Calculated properties

With HSE06, we obtain for the (10-10) surface of AuCs3O (P6_3/mmc) (t_film = 20.1 Å) an electron affinity of 1.2 eV.
With PBEsol, we obtain for As replacing S (site 1 of 3) in a sheet of Pt2Hf2S3Se5 (1 out of 9) (remark: doubtful) an electron affinity of 5.2 eV.
With TASK, we obtain for a two-dimensional (2D) nanosheet of Pt3SnS4Se4 (Cm) (layer number N = 1) (remark: doubtful) an electron affinity of 4.7 eV.
With MS1, we obtain for the (100) surface of TlGaSe2 (I4/mcm) (8.0 Å film) an electron affinity of 5.0 eV.
With HSE06, we obtain for the (110) surface of IrFr3F6 (Fm-3m) (t_film = 6.8 Å) (remark: doubtful: the cells may differ in a second way, such as a distortion that only some of them made, so their differences needn't come from the stated change) an electron affinity of 1.4 eV.
With HSE06, we obtain for the (100) surface of V2Sr3O8 (C2) (t_film = 13.1 Å) an electron affinity of 2.0 eV.
Calculations on the (010) surface of Ge2Bi2Se5 (Cm) (t_film = 8.6 Å) with r2SCAN+rVV10 yield an electron affinity of 4.4 eV.
Calculations on the (001) surface of Au2TlRbI4 (I222) (t_film = 13.0 Å) with PBEsol yield an electron affinity of 3.5 eV.
With HSE06, we obtain for a (11-20) surface slab of ZnBeS2 (t_film ≈ 7 Å, surface ∥ parent {110}_cubic, outermost S → O) an electron affinity of 2.8 eV.
Calculations on the (10-10) surface of Ca3STe2 (P6_3/mmc) (t_film = 11.0 Å) with optPBE-vdW (remark: doubtful: the cells may differ in a second way, such as a distortion that only some of them made, so their differences needn't come from the stated change) yield an electron affinity of 3.9 eV.
With vdW-DF3-opt2, we obtain for the (100) surface of Zn2Hg2CdTe5 (I-4m2) (t_film = 6.7 Å) an electron affinity of 4.3 eV.
With HSE06, we obtain for a neutral Zn vacancy in a sheet of SnZnSeTe (36-atom cell) (remark: doubtful) an electron affinity of 6.0 eV.